Relaxed structures from a DFT study of the step SiH2* → SiH* + H* (bridging neighbouring atoms of two dimers in one row (Ge and Ge)) on otherwise clean Si(001)-2×1

They can include metastable forms, forms that only their symmetry keeps from distorting, and reference structures, such as a clean host or a free molecule. Many lattices were held, and may come from another functional. Learned potentials proposed many of the starting structures, and made any amorphous part.

A slab (2 Ge, 34 H and 111 Si atoms), relaxed in r2SCAN+rVV10 with the first 64 atoms held:
147
Lattice="15.3748 0 0 0 15.3748 0 0 0 22" pbc="T T F"
H 1.922 0.789 4.75
H 5.766 0.789 4.75
H 9.609 0.789 4.75
H 13.453 0.789 4.75
H 1.922 3.055 4.75
H 5.766 3.055 4.75
H 9.609 3.055 4.75
H 13.453 3.055 4.75
H 1.922 4.633 4.75
H 5.766 4.633 4.75
H 9.609 4.633 4.75
H 13.453 4.633 4.75
H 1.922 6.899 4.75
H 5.766 6.899 4.75
H 9.609 6.899 4.75
H 13.453 6.899 4.75
H 1.922 8.476 4.75
H 5.766 8.476 4.75
H 9.609 8.476 4.75
H 13.453 8.476 4.75
H 1.922 10.742 4.75
H 5.766 10.742 4.75
H 9.609 10.742 4.75
H 13.453 10.742 4.75
H 1.922 12.32 4.75
H 5.766 12.32 4.75
H 9.609 12.32 4.75
H 13.453 12.32 4.75
H 1.922 14.586 4.75
H 5.766 14.586 4.75
H 9.609 14.586 4.75
H 13.453 14.586 4.75
Si 1.922 1.922 5.718
Si 5.766 1.922 5.718
Si 9.609 1.922 5.718
Si 13.453 1.922 5.718
Si 1.922 5.766 5.718
Si 5.766 5.766 5.718
Si 9.609 5.766 5.718
Si 13.453 5.766 5.718
Si 1.922 9.609 5.718
Si 5.766 9.609 5.718
Si 9.609 9.609 5.718
Si 13.453 9.609 5.718
Si 1.922 13.453 5.718
Si 5.766 13.453 5.718
Si 9.609 13.453 5.718
Si 13.453 13.453 5.718
Si 0 1.922 7.077
Si 3.844 1.922 7.077
Si 7.687 1.922 7.077
Si 11.531 1.922 7.077
Si 0 5.766 7.077
Si 3.844 5.766 7.077
Si 7.687 5.766 7.077
Si 11.531 5.766 7.077
Si 0 9.609 7.077
Si 3.844 9.609 7.077
Si 7.687 9.609 7.077
Si 11.531 9.609 7.077
Si 0 13.453 7.077
Si 3.844 13.453 7.077
Si 7.687 13.453 7.077
Si 11.531 13.453 7.077
Si 15.309 0 8.429
Si 3.903 3.845 8.435
Si 7.668 3.847 8.442
Si 15.345 3.844 8.438
Si 3.86 7.68 8.424
Si 7.64 7.686 8.43
Si 11.572 7.674 8.417
Si 15.323 7.683 8.425
Si 3.901 11.54 8.419
Si 7.671 11.535 8.429
Si 11.603 11.543 8.419
Si 15.365 11.534 8.431
Si 3.865 15.372 8.442
Si 7.628 15.37 8.442
Si 11.528 15.368 8.449
Si 11.564 3.851 8.454
Si 1.888 0.002 9.687
Si 1.944 3.843 9.687
Si 9.609 3.869 9.745
Si 1.899 7.687 9.687
Si 9.615 7.661 9.664
Si 1.957 11.533 9.687
Si 9.652 11.565 9.667
Si 9.565 15.348 9.739
Si 13.42 0.004 9.885
Si 5.791 3.842 9.896
Si 13.464 3.846 9.9
Si 5.737 7.672 9.865
Si 13.443 7.673 9.876
Si 13.487 11.535 9.876
Si 5.779 11.554 9.864
Si 5.744 15.367 9.907
Si 9.71 9.613 10.887
Si 1.913 1.922 11.014
Si 9.586 1.919 11.033
Si 1.913 5.765 11.012
Si 1.945 9.61 11.011
Si 1.917 13.455 11.013
Si 9.587 5.808 11.087
Si 9.545 13.416 11.089
Si 5.744 9.613 11.212
Si 5.759 1.921 11.307
Si 13.441 1.918 11.304
Si 5.753 5.769 11.306
Si 13.437 5.767 11.311
Si 13.502 9.604 11.257
Si 5.771 13.444 11.33
Si 13.461 13.454 11.285
Si 7.854 9.619 12.223
Si 0.097 1.815 12.55
Si 3.727 2.028 12.55
Si 3.725 5.655 12.545
Si 0.1 5.874 12.548
Si 0.129 9.499 12.536
Si 11.476 9.598 12.459
Si 3.765 9.718 12.544
Si 3.729 13.347 12.548
Si 11.437 13.399 12.543
Si 7.778 1.808 12.572
Si 11.407 2.007 12.555
Si 11.404 5.713 12.575
Si 7.743 5.852 12.628
Si 0.105 13.56 12.551
Si 7.769 13.478 12.656
Si 2.846 -0.001 13.286
Si 10.489 0.001 13.31
Si 0.981 3.845 13.283
Si 8.677 3.825 13.321
Si 2.865 7.693 13.275
Si 0.994 11.53 13.277
Si 10.846 7.711 13.67
Si 10.785 11.465 13.682
Ge 8.414 7.891 13.795
Ge 8.344 11.373 13.783
Si 0.62 0.001 14.008
Si 3.206 3.843 14.007
Si 10.896 3.846 13.96
Si 0.64 7.69 14.001
Si 3.22 11.529 14.001
Si 8.278 15.362 14.019
H 6.116 9.59 15.258
Si 7.605 9.619 15.323
H 8.023 9.62 16.753

A slab (2 Ge, 34 H and 111 Si atoms), relaxed in rev-vdW-DF2 with the first 64 atoms held:
147
Lattice="15.3748 0 0 0 15.3748 0 0 0 22" pbc="T T F"
H 1.922 0.789 4.75
H 5.766 0.789 4.75
H 9.609 0.789 4.75
H 13.453 0.789 4.75
H 1.922 3.055 4.75
H 5.766 3.055 4.75
H 9.609 3.055 4.75
H 13.453 3.055 4.75
H 1.922 4.633 4.75
H 5.766 4.633 4.75
H 9.609 4.633 4.75
H 13.453 4.633 4.75
H 1.922 6.899 4.75
H 5.766 6.899 4.75
H 9.609 6.899 4.75
H 13.453 6.899 4.75
H 1.922 8.476 4.75
H 5.766 8.476 4.75
H 9.609 8.476 4.75
H 13.453 8.476 4.75
H 1.922 10.742 4.75
H 5.766 10.742 4.75
H 9.609 10.742 4.75
H 13.453 10.742 4.75
H 1.922 12.32 4.75
H 5.766 12.32 4.75
H 9.609 12.32 4.75
H 13.453 12.32 4.75
H 1.922 14.586 4.75
H 5.766 14.586 4.75
H 9.609 14.586 4.75
H 13.453 14.586 4.75
Si 1.922 1.922 5.718
Si 5.766 1.922 5.718
Si 9.609 1.922 5.718
Si 13.453 1.922 5.718
Si 1.922 5.766 5.718
Si 5.766 5.766 5.718
Si 9.609 5.766 5.718
Si 13.453 5.766 5.718
Si 1.922 9.609 5.718
Si 5.766 9.609 5.718
Si 9.609 9.609 5.718
Si 13.453 9.609 5.718
Si 1.922 13.453 5.718
Si 5.766 13.453 5.718
Si 9.609 13.453 5.718
Si 13.453 13.453 5.718
Si 0 1.922 7.077
Si 3.844 1.922 7.077
Si 7.687 1.922 7.077
Si 11.531 1.922 7.077
Si 0 5.766 7.077
Si 3.844 5.766 7.077
Si 7.687 5.766 7.077
Si 11.531 5.766 7.077
Si 0 9.609 7.077
Si 3.844 9.609 7.077
Si 7.687 9.609 7.077
Si 11.531 9.609 7.077
Si 0 13.453 7.077
Si 3.844 13.453 7.077
Si 7.687 13.453 7.077
Si 11.531 13.453 7.077
Si 15.31 0.001 8.442
Si 3.901 3.844 8.446
Si 15.345 3.844 8.448
Si 3.86 7.68 8.435
Si 7.642 7.687 8.444
Si 11.573 7.674 8.428
Si 15.324 7.684 8.438
Si 3.901 11.54 8.431
Si 7.674 11.534 8.442
Si 11.605 11.543 8.431
Si 15.367 11.533 8.442
Si 7.668 3.846 8.452
Si 11.563 3.851 8.466
Si 3.864 15.372 8.452
Si 7.628 15.37 8.453
Si 11.527 15.368 8.459
Si 1.89 0.002 9.712
Si 1.941 3.843 9.712
Si 1.901 7.687 9.713
Si 9.62 7.66 9.692
Si 1.956 11.533 9.713
Si 9.655 11.568 9.693
Si 9.608 3.867 9.769
Si 9.565 15.347 9.761
Si 13.419 0.004 9.901
Si 5.79 3.841 9.911
Si 13.465 3.845 9.916
Si 5.736 7.671 9.883
Si 13.443 7.673 9.896
Si 13.489 11.536 9.895
Si 5.78 11.555 9.883
Si 5.742 15.367 9.923
Si 9.713 9.614 10.929
Si 1.911 5.764 11.048
Si 1.949 9.61 11.049
Si 1.916 13.455 11.05
Si 1.913 1.923 11.05
Si 9.587 1.917 11.067
Si 9.581 5.807 11.124
Si 9.541 13.418 11.126
Si 5.74 9.613 11.237
Si 5.758 1.92 11.331
Si 13.442 1.917 11.328
Si 5.748 5.766 11.326
Si 13.437 5.765 11.335
Si 13.506 9.605 11.283
Si 13.463 13.456 11.309
Si 5.771 13.445 11.353
Si 7.846 9.622 12.263
Si 11.488 9.6 12.511
Si 0.092 1.805 12.593
Si 7.772 1.793 12.611
Si 3.732 2.037 12.593
Si 11.413 2.015 12.596
Si 3.728 5.644 12.587
Si 11.41 5.696 12.612
Si 0.093 5.883 12.591
Si 0.126 9.489 12.58
Si 3.771 9.726 12.591
Si 3.735 13.338 12.59
Si 11.443 13.397 12.583
Si 0.099 13.569 12.595
Si 7.729 5.845 12.668
Si 7.761 13.496 12.696
Si 2.844 -0.001 13.33
Si 0.982 3.844 13.327
Si 2.865 7.691 13.322
Si 0.996 11.53 13.322
Si 10.486 0.004 13.354
Si 8.683 3.815 13.359
Si 10.859 7.7 13.718
Ge 8.409 7.89 13.848
Ge 8.334 11.383 13.833
Si 10.802 11.469 13.76
Si 10.919 3.842 14.049
Si 0.602 0.001 14.096
Si 3.223 3.842 14.096
Si 0.623 7.689 14.09
Si 3.239 11.531 14.09
Si 8.258 15.364 14.114
H 6.076 9.588 15.305
Si 7.577 9.623 15.388
H 7.977 9.622 16.835

A slab (2 Ge, 34 H and 111 Si atoms), relaxed in PBEsol with the first 64 atoms held:
147
Lattice="15.3748 0 0 0 15.3748 0 0 0 22" pbc="T T F"
H 1.922 0.789 4.75
H 5.766 0.789 4.75
H 9.609 0.789 4.75
H 13.453 0.789 4.75
H 1.922 3.055 4.75
H 5.766 3.055 4.75
H 9.609 3.055 4.75
H 13.453 3.055 4.75
H 1.922 4.633 4.75
H 5.766 4.633 4.75
H 9.609 4.633 4.75
H 13.453 4.633 4.75
H 1.922 6.899 4.75
H 5.766 6.899 4.75
H 9.609 6.899 4.75
H 13.453 6.899 4.75
H 1.922 8.476 4.75
H 5.766 8.476 4.75
H 9.609 8.476 4.75
H 13.453 8.476 4.75
H 1.922 10.742 4.75
H 5.766 10.742 4.75
H 9.609 10.742 4.75
H 13.453 10.742 4.75
H 1.922 12.32 4.75
H 5.766 12.32 4.75
H 9.609 12.32 4.75
H 13.453 12.32 4.75
H 1.922 14.586 4.75
H 5.766 14.586 4.75
H 9.609 14.586 4.75
H 13.453 14.586 4.75
Si 1.922 1.922 5.718
Si 5.766 1.922 5.718
Si 9.609 1.922 5.718
Si 13.453 1.922 5.718
Si 1.922 5.766 5.718
Si 5.766 5.766 5.718
Si 9.609 5.766 5.718
Si 13.453 5.766 5.718
Si 1.922 9.609 5.718
Si 5.766 9.609 5.718
Si 9.609 9.609 5.718
Si 13.453 9.609 5.718
Si 1.922 13.453 5.718
Si 5.766 13.453 5.718
Si 9.609 13.453 5.718
Si 13.453 13.453 5.718
Si 0 1.922 7.077
Si 3.844 1.922 7.077
Si 7.687 1.922 7.077
Si 11.531 1.922 7.077
Si 0 5.766 7.077
Si 3.844 5.766 7.077
Si 7.687 5.766 7.077
Si 11.531 5.766 7.077
Si 0 9.609 7.077
Si 3.844 9.609 7.077
Si 7.687 9.609 7.077
Si 11.531 9.609 7.077
Si 0 13.453 7.077
Si 3.844 13.453 7.077
Si 7.687 13.453 7.077
Si 11.531 13.453 7.077
Si 15.305 0 8.429
Si 3.907 3.844 8.433
Si 7.668 3.847 8.439
Si 15.345 3.844 8.436
Si 3.859 7.68 8.422
Si 7.64 7.688 8.433
Si 11.573 7.675 8.416
Si 15.32 7.683 8.425
Si 3.907 11.541 8.418
Si 7.676 11.534 8.429
Si 11.61 11.543 8.421
Si 15.368 11.534 8.429
Si 3.865 15.372 8.44
Si 7.624 15.37 8.442
Si 11.525 15.367 8.448
Si 11.565 3.852 8.456
Si 1.887 0.001 9.686
Si 1.945 3.842 9.686
Si 9.607 3.873 9.75
Si 1.899 7.687 9.687
Si 9.619 7.666 9.669
Si 1.96 11.536 9.687
Si 9.658 11.575 9.672
Si 9.562 15.346 9.739
Si 13.416 0.003 9.88
Si 5.794 3.84 9.891
Si 13.468 3.843 9.896
Si 5.733 7.669 9.863
Si 13.441 7.673 9.875
Si 13.494 11.538 9.876
Si 5.784 11.558 9.862
Si 5.74 15.364 9.905
Si 9.714 9.619 10.897
Si 1.912 1.922 11.016
Si 9.583 1.92 11.032
Si 1.912 5.765 11.013
Si 1.948 9.611 11.012
Si 1.919 13.456 11.018
Si 9.576 5.816 11.096
Si 9.547 13.421 11.101
Si 5.73 9.615 11.201
Si 13.517 9.605 11.248
Si 5.758 1.919 11.297
Si 13.442 1.915 11.294
Si 5.748 5.764 11.295
Si 13.441 5.765 11.301
Si 5.777 13.443 11.328
Si 13.471 13.457 11.28
Si 7.836 9.629 12.209
Si 0.093 1.794 12.546
Si 3.731 2.043 12.544
Si 11.41 2.016 12.541
Si 3.727 5.634 12.541
Si 0.097 5.89 12.544
Si 0.133 9.481 12.535
Si 11.499 9.611 12.461
Si 3.765 9.734 12.543
Si 3.736 13.328 12.546
Si 11.453 13.392 12.542
Si 7.771 1.779 12.564
Si 11.414 5.669 12.563
Si 7.727 5.849 12.624
Si 0.106 13.579 12.553
Si 7.769 13.497 12.659
Si 0.991 3.841 13.229
Si 2.856 7.689 13.224
Si 1.009 11.532 13.231
Si 2.837 15.373 13.236
Si 8.686 3.809 13.257
Si 10.474 15.372 13.252
Si 10.816 7.693 13.568
Si 10.793 11.469 13.697
Ge 8.405 7.893 13.773
Ge 8.352 11.385 13.759
Si 0.627 0.003 14.035
Si 3.2 3.84 14.027
Si 10.892 3.83 13.985
Si 0.646 7.687 14.023
Si 3.219 11.529 14.025
Si 8.281 15.362 14.053
H 6.113 9.597 15.189
Si 7.615 9.631 15.297
H 7.99 9.623 16.754

A slab (2 Ge, 34 H and 111 Si atoms), relaxed in r2SCAN+rVV10 with the first 64 atoms held:
147
Lattice="15.3748 0 0 0 15.3748 0 0 0 20" pbc="T T F"
H 1.922 0.789 4.75
H 5.766 0.789 4.75
H 9.609 0.789 4.75
H 13.453 0.789 4.75
H 1.922 3.055 4.75
H 5.766 3.055 4.75
H 9.609 3.055 4.75
H 13.453 3.055 4.75
H 1.922 4.633 4.75
H 5.766 4.633 4.75
H 9.609 4.633 4.75
H 13.453 4.633 4.75
H 1.922 6.899 4.75
H 5.766 6.899 4.75
H 9.609 6.899 4.75
H 13.453 6.899 4.75
H 1.922 8.476 4.75
H 5.766 8.476 4.75
H 9.609 8.476 4.75
H 13.453 8.476 4.75
H 1.922 10.742 4.75
H 5.766 10.742 4.75
H 9.609 10.742 4.75
H 13.453 10.742 4.75
H 1.922 12.32 4.75
H 5.766 12.32 4.75
H 9.609 12.32 4.75
H 13.453 12.32 4.75
H 1.922 14.586 4.75
H 5.766 14.586 4.75
H 9.609 14.586 4.75
H 13.453 14.586 4.75
Si 1.922 1.922 5.718
Si 5.766 1.922 5.718
Si 9.609 1.922 5.718
Si 13.453 1.922 5.718
Si 1.922 5.766 5.718
Si 5.766 5.766 5.718
Si 9.609 5.766 5.718
Si 13.453 5.766 5.718
Si 1.922 9.609 5.718
Si 5.766 9.609 5.718
Si 9.609 9.609 5.718
Si 13.453 9.609 5.718
Si 1.922 13.453 5.718
Si 5.766 13.453 5.718
Si 9.609 13.453 5.718
Si 13.453 13.453 5.718
Si 0 1.922 7.077
Si 3.844 1.922 7.077
Si 7.687 1.922 7.077
Si 11.531 1.922 7.077
Si 0 5.766 7.077
Si 3.844 5.766 7.077
Si 7.687 5.766 7.077
Si 11.531 5.766 7.077
Si 0 9.609 7.077
Si 3.844 9.609 7.077
Si 7.687 9.609 7.077
Si 11.531 9.609 7.077
Si 0 13.453 7.077
Si 3.844 13.453 7.077
Si 7.687 13.453 7.077
Si 11.531 13.453 7.077
Si 3.873 0 8.443
Si 15.323 0 8.424
Si 3.895 3.846 8.43
Si 7.653 3.847 8.433
Si 15.34 3.843 8.441
Si 3.869 7.681 8.431
Si 7.657 7.686 8.442
Si 11.575 7.685 8.425
Si 15.332 7.686 8.42
Si 3.879 11.537 8.41
Si 7.662 11.529 8.422
Si 11.58 11.535 8.435
Si 15.341 11.534 8.436
Si 7.65 15.373 8.445
Si 11.557 15.369 8.437
Si 11.558 3.847 8.452
Si 1.897 0.002 9.69
Si 1.941 3.844 9.687
Si 9.59 3.86 9.723
Si 1.904 7.686 9.688
Si 9.627 7.67 9.7
Si 1.939 11.533 9.683
Si 9.615 11.523 9.691
Si 9.606 15.357 9.723
Si 5.761 11.545 9.837
Si 5.763 0.009 9.903
Si 13.445 0.001 9.877
Si 13.455 3.844 9.902
Si 5.777 3.853 9.887
Si 5.752 7.666 9.876
Si 13.459 7.684 9.868
Si 13.465 11.535 9.899
Si 1.92 1.924 11.016
Si 9.604 1.92 11.028
Si 1.923 5.765 11.015
Si 1.935 9.612 11.007
Si 9.744 9.597 10.991
Si 9.619 13.419 11.045
Si 1.913 13.452 11.011
Si 9.597 5.779 11.073
Si 5.716 9.622 11.207
Si 5.767 1.94 11.306
Si 13.448 1.912 11.297
Si 5.775 5.765 11.323
Si 13.451 5.776 11.291
Si 13.478 9.597 11.277
Si 5.735 13.437 11.282
Si 13.444 13.468 11.297
Si 7.804 9.636 12.285
Si 0.102 1.815 12.548
Si 11.42 1.835 12.55
Si 3.738 5.653 12.548
Si 0.104 5.88 12.544
Si 0.121 9.501 12.535
Si 11.484 9.508 12.546
Si 3.748 9.723 12.543
Si 3.722 13.343 12.546
Si 7.753 13.424 12.545
Si 0.099 13.564 12.547
Si 3.736 2.04 12.551
Si 7.791 2.058 12.564
Si 7.796 5.695 12.602
Si 11.447 5.91 12.569
Si 11.415 13.509 12.555
Si 2.86 0.007 13.28
Si 8.696 0.048 13.306
Si 0.977 3.848 13.281
Si 10.564 3.881 13.283
Si 2.868 7.689 13.273
Si 0.988 11.534 13.275
Ge 8.64 7.721 13.672
Si 10.977 11.495 13.697
Ge 8.539 11.491 13.751
Si 0.637 0.001 14.001
Si 3.202 3.848 14.011
Si 8.344 3.86 14.003
Si 0.645 7.694 13.997
Si 3.216 11.531 14.009
Si 10.91 15.367 13.964
Si 11.066 7.725 14.069
H 6.067 9.624 14.63
Si 7.564 9.569 14.777
H 11.427 11.495 15.119

A slab (2 Ge, 34 H and 111 Si atoms), relaxed in rev-vdW-DF2 with the first 64 atoms held:
147
Lattice="15.3748 0 0 0 15.3748 0 0 0 20" pbc="T T F"
H 1.922 0.789 4.75
H 5.766 0.789 4.75
H 9.609 0.789 4.75
H 13.453 0.789 4.75
H 1.922 3.055 4.75
H 5.766 3.055 4.75
H 9.609 3.055 4.75
H 13.453 3.055 4.75
H 1.922 4.633 4.75
H 5.766 4.633 4.75
H 9.609 4.633 4.75
H 13.453 4.633 4.75
H 1.922 6.899 4.75
H 5.766 6.899 4.75
H 9.609 6.899 4.75
H 13.453 6.899 4.75
H 1.922 8.476 4.75
H 5.766 8.476 4.75
H 9.609 8.476 4.75
H 13.453 8.476 4.75
H 1.922 10.742 4.75
H 5.766 10.742 4.75
H 9.609 10.742 4.75
H 13.453 10.742 4.75
H 1.922 12.32 4.75
H 5.766 12.32 4.75
H 9.609 12.32 4.75
H 13.453 12.32 4.75
H 1.922 14.586 4.75
H 5.766 14.586 4.75
H 9.609 14.586 4.75
H 13.453 14.586 4.75
Si 1.922 1.922 5.718
Si 5.766 1.922 5.718
Si 9.609 1.922 5.718
Si 13.453 1.922 5.718
Si 1.922 5.766 5.718
Si 5.766 5.766 5.718
Si 9.609 5.766 5.718
Si 13.453 5.766 5.718
Si 1.922 9.609 5.718
Si 5.766 9.609 5.718
Si 9.609 9.609 5.718
Si 13.453 9.609 5.718
Si 1.922 13.453 5.718
Si 5.766 13.453 5.718
Si 9.609 13.453 5.718
Si 13.453 13.453 5.718
Si 0 1.922 7.077
Si 3.844 1.922 7.077
Si 7.687 1.922 7.077
Si 11.531 1.922 7.077
Si 0 5.766 7.077
Si 3.844 5.766 7.077
Si 7.687 5.766 7.077
Si 11.531 5.766 7.077
Si 0 9.609 7.077
Si 3.844 9.609 7.077
Si 7.687 9.609 7.077
Si 11.531 9.609 7.077
Si 0 13.453 7.077
Si 3.844 13.453 7.077
Si 7.687 13.453 7.077
Si 11.531 13.453 7.077
Si 15.323 0 8.435
Si 3.893 3.846 8.441
Si 7.654 3.847 8.445
Si 3.869 7.681 8.442
Si 11.573 7.684 8.436
Si 15.333 7.686 8.432
Si 3.878 11.537 8.422
Si 7.664 11.529 8.434
Si 11.581 11.535 8.447
Si 15.341 11.533 8.447
Si 11.556 15.37 8.447
Si 3.872 0 8.453
Si 11.559 3.847 8.462
Si 15.339 3.843 8.451
Si 7.657 7.686 8.453
Si 7.65 15.373 8.456
Si 1.898 0.002 9.714
Si 1.939 3.845 9.711
Si 9.592 3.859 9.748
Si 1.905 7.686 9.714
Si 9.626 7.671 9.723
Si 1.938 11.533 9.708
Si 9.617 11.524 9.715
Si 9.605 15.359 9.745
Si 5.761 0.01 9.918
Si 13.445 0 9.893
Si 13.455 3.843 9.919
Si 5.775 3.852 9.903
Si 5.752 7.665 9.894
Si 13.459 7.683 9.886
Si 5.763 11.543 9.854
Si 13.466 11.536 9.917
Si 1.94 9.613 11.045
Si 9.753 9.596 11.027
Si 1.913 13.452 11.046
Si 1.919 1.925 11.051
Si 9.606 1.92 11.064
Si 1.921 5.764 11.052
Si 9.594 5.78 11.106
Si 9.62 13.422 11.078
Si 5.716 9.621 11.234
Si 5.765 1.939 11.33
Si 13.448 1.911 11.321
Si 5.772 5.763 11.345
Si 13.449 5.774 11.315
Si 13.479 9.596 11.301
Si 5.73 13.438 11.302
Si 13.442 13.469 11.323
Si 7.806 9.641 12.326
Si 0.096 1.804 12.589
Si 11.428 1.822 12.595
Si 3.74 2.049 12.592
Si 7.784 2.067 12.604
Si 3.742 5.643 12.59
Si 7.786 5.675 12.638
Si 0.096 5.889 12.585
Si 11.45 5.917 12.609
Si 0.117 9.491 12.575
Si 11.493 9.497 12.593
Si 3.757 9.732 12.591
Si 3.727 13.333 12.588
Si 7.745 13.432 12.579
Si 11.418 13.523 12.595
Si 0.092 13.573 12.588
Si 2.86 0.006 13.322
Si 8.706 0.055 13.349
Si 0.973 3.847 13.324
Si 10.561 3.876 13.324
Si 2.868 7.688 13.317
Si 0.986 11.533 13.318
Ge 8.642 7.711 13.704
Si 10.993 11.499 13.738
Ge 8.536 11.501 13.814
Si 0.621 0 14.086
Si 3.215 3.847 14.096
Si 8.325 3.856 14.091
Si 0.628 7.694 14.084
Si 3.231 11.532 14.096
Si 10.937 15.366 14.063
Si 11.091 7.723 14.155
H 6.039 9.635 14.643
Si 7.545 9.564 14.851
H 11.45 11.502 15.173

A slab (2 Ge, 34 H and 111 Si atoms), relaxed in PBEsol with the first 64 atoms held:
147
Lattice="15.3748 0 0 0 15.3748 0 0 0 20" pbc="T T F"
H 1.922 0.789 4.75
H 5.766 0.789 4.75
H 9.609 0.789 4.75
H 13.453 0.789 4.75
H 1.922 3.055 4.75
H 5.766 3.055 4.75
H 9.609 3.055 4.75
H 13.453 3.055 4.75
H 1.922 4.633 4.75
H 5.766 4.633 4.75
H 9.609 4.633 4.75
H 13.453 4.633 4.75
H 1.922 6.899 4.75
H 5.766 6.899 4.75
H 9.609 6.899 4.75
H 13.453 6.899 4.75
H 1.922 8.476 4.75
H 5.766 8.476 4.75
H 9.609 8.476 4.75
H 13.453 8.476 4.75
H 1.922 10.742 4.75
H 5.766 10.742 4.75
H 9.609 10.742 4.75
H 13.453 10.742 4.75
H 1.922 12.32 4.75
H 5.766 12.32 4.75
H 9.609 12.32 4.75
H 13.453 12.32 4.75
H 1.922 14.586 4.75
H 5.766 14.586 4.75
H 9.609 14.586 4.75
H 13.453 14.586 4.75
Si 1.922 1.922 5.718
Si 5.766 1.922 5.718
Si 9.609 1.922 5.718
Si 13.453 1.922 5.718
Si 1.922 5.766 5.718
Si 5.766 5.766 5.718
Si 9.609 5.766 5.718
Si 13.453 5.766 5.718
Si 1.922 9.609 5.718
Si 5.766 9.609 5.718
Si 9.609 9.609 5.718
Si 13.453 9.609 5.718
Si 1.922 13.453 5.718
Si 5.766 13.453 5.718
Si 9.609 13.453 5.718
Si 13.453 13.453 5.718
Si 0 1.922 7.077
Si 3.844 1.922 7.077
Si 7.687 1.922 7.077
Si 11.531 1.922 7.077
Si 0 5.766 7.077
Si 3.844 5.766 7.077
Si 7.687 5.766 7.077
Si 11.531 5.766 7.077
Si 0 9.609 7.077
Si 3.844 9.609 7.077
Si 7.687 9.609 7.077
Si 11.531 9.609 7.077
Si 0 13.453 7.077
Si 3.844 13.453 7.077
Si 7.687 13.453 7.077
Si 11.531 13.453 7.077
Si 3.874 0 8.443
Si 15.319 0 8.422
Si 3.897 3.846 8.428
Si 7.651 3.847 8.431
Si 15.336 3.843 8.44
Si 3.869 7.68 8.43
Si 7.655 7.686 8.442
Si 11.576 7.685 8.423
Si 15.329 7.687 8.42
Si 3.88 11.537 8.408
Si 7.662 11.529 8.421
Si 11.585 11.535 8.435
Si 15.339 11.533 8.437
Si 7.648 15.372 8.446
Si 11.556 15.369 8.435
Si 11.56 3.847 8.452
Si 1.897 0.001 9.688
Si 1.939 3.844 9.684
Si 9.59 3.86 9.723
Si 1.904 7.687 9.689
Si 9.627 7.671 9.699
Si 1.939 11.531 9.684
Si 9.618 11.524 9.69
Si 9.604 15.356 9.723
Si 5.762 11.544 9.831
Si 5.761 0.009 9.902
Si 13.443 -0.001 9.873
Si 13.454 3.845 9.903
Si 5.777 3.853 9.883
Si 5.75 7.662 9.874
Si 13.457 7.685 9.867
Si 13.465 11.535 9.903
Si 1.918 1.924 11.017
Si 9.603 1.92 11.029
Si 1.92 5.763 11.017
Si 1.942 9.612 11.015
Si 9.756 9.598 10.99
Si 9.618 13.42 11.049
Si 1.914 13.451 11.014
Si 9.598 5.778 11.075
Si 5.707 9.622 11.196
Si 5.764 1.942 11.298
Si 13.447 1.909 11.289
Si 5.773 5.761 11.316
Si 13.448 5.779 11.287
Si 13.48 9.595 11.277
Si 5.729 13.434 11.273
Si 13.441 13.471 11.295
Si 7.799 9.639 12.266
Si 0.097 1.795 12.542
Si 11.424 1.818 12.545
Si 3.736 2.058 12.546
Si 3.738 5.634 12.543
Si 0.098 5.898 12.539
Si 0.121 9.482 12.534
Si 3.725 13.324 12.546
Si 7.745 13.423 12.536
Si 0.096 13.58 12.543
Si 7.784 2.079 12.558
Si 7.791 5.672 12.595
Si 11.449 5.929 12.571
Si 11.489 9.496 12.552
Si 3.757 9.739 12.553
Si 11.415 13.529 12.556
Si 2.849 0.007 13.228
Si 0.984 3.847 13.23
Si 10.551 3.882 13.23
Si 2.855 7.687 13.225
Si 1.001 11.533 13.229
Si 8.714 0.057 13.251
Ge 8.644 7.715 13.623
Ge 8.547 11.491 13.733
Si 10.98 11.5 13.68
Si 0.641 0 14.022
Si 3.193 3.847 14.033
Si 8.348 3.858 14.027
Si 0.648 7.691 14.023
Si 3.215 11.532 14.039
Si 10.913 15.372 13.995
Si 11.056 7.728 14.095
H 6.061 9.645 14.531
Si 7.568 9.566 14.763
H 11.409 11.5 15.125
